Calculated properties

Q: What does PBEsol+DMFT at 600 K with a fixed double counting give for rhombohedral Ti$_{15}$CrCu$_{8}$O$_{4}$ (R$\bar{3}$m, no. 166) (double counting: fixed, bands: pbesol, kelvin: 600)?
A: The magnetic-ion contribution to the states at the poorer edge of the DMFT gap (0 if there is no gap or a wide band sets it) is 0.00 %.